DFT results

crystal; case; functional; remark; highest harmonic wavenumber of the defect's atoms, with the host held [cm-1]; Bader charge of that F [e]
O-site F dopant in a-InGaZnO₄; charge -1, as a fluoride ion, with two electrons trapped near it, with F bonded to Zn at 2.18 Å, In at 2.20 Å, Ga at 2.33 Å; r2SCAN meta-GGA; "a learned potential made the glass; in a larger cell the conduction band may take its electrons"; 324; -0.82